DFT results

SnO$_2$(110) (rutile, fluorinated, F coverage 9.3 nm⁻²), reaction Sn* + 4 F* + 3 HNMe2(g) → Sn vacancy + SnF(NMe2)3(g) + 3 HF(g) at a top Sn atom (originally bonded to 5 O and 1 F), cell area 1.29 nm²; RPBE//r2SCAN+rVV10 (remark: r2SCAN+rVV10 missed its lab check on which materials etch; sensitive to the slab's thickness); overall reaction energy per atom removed 4.58 eV
F-terminated m-ZrO$_2$($\bar{1}$11) (18.0 F nm⁻²), reaction Zr* + 4 F* + 2 Hacac(g) → Zr vacancy + ZrF2(acac)2(g) + 2 HF(g) at a top Zr atom (originally bonded to 6 F; already out on the surface, 6.4 Å from its lattice site), 1.33 nm² cell of a rebuilt version of the surface; HSE06-D3(BJ)//r2SCAN+rVV10 (remark: r2SCAN+rVV10 missed its lab check on which materials etch; the last uptake includes an O atom's return to its site; the surface has many rebuilt forms, and lower ones may exist; the surface is metastable, as it has a lower form); overall reaction energy per atom removed 2.03 eV
solid BaF$_2$ (Fm-3m), etch reaction BaF2(s) + HNMe2(g) → BaF(NMe2)(g) + HF(g); r2SCAN+rVV10; overall reaction energy per atom removed 5.74 eV
Y$_2$O$_3$ (bixbyite), (111) surface, no adsorbates, reaction Y* + 3 HCl(g) + 2 CH3CN(g) → Y vacancy holding 3 H + YCl3(CH3CN)2(g) at a top Y atom (originally bonded to 5 O), cell area 1.94 nm²; r2SCAN+rVV10 (remark: not checked against measurements); overall reaction energy per atom removed -2.48 eV
HfF4(-111), reaction Hf* + 4 F* + 3 SiH4(g) → Hf vacancy + HfH3F(g) + 3 SiH3F(g) at a top Hf atom (originally bonded to 6 F), 1.78 nm² cell; RPBE//r2SCAN+rVV10 (remark: r2SCAN+rVV10 missed its lab check on which materials etch); overall reaction energy per atom removed 4.72 eV
α-AlF$_3$(01$\bar{1}$2), six-coordinated site, reaction Al* + 3 F* + H2O(g) → Al vacancy + AlF2(OH)(g) + HF(g) at a top Al atom (originally bonded to 6 F), cell area 1.92 nm²; rev-vdW-DF2//r2SCAN+rVV10 (remark: r2SCAN+rVV10 missed its lab check on which materials etch); overall reaction energy per atom removed 5.25 eV
HfF$_4$ ($\bar{1}$11), reaction Hf* + 4 F* + H2(g) → Hf vacancy + HfHF3(g) + HF(g) at a top Hf atom (originally bonded to 6 F), cell area 1.78 nm²; HSE06-D3(BJ)//r2SCAN+rVV10 (remark: r2SCAN+rVV10 missed its lab check on which materials etch); overall reaction energy per atom removed 4.75 eV
Fe(110) with an adatom, reaction Fe* + 2 HCl(g) + CO(g) → FeCl2(CO)(g) + H2(g) at the added Fe atom (originally bonded to 4 Fe), 1.44 nm² cell; RPBE//r2SCAN+rVV10 (remark: not checked against measurements); overall reaction energy per atom removed -0.96 eV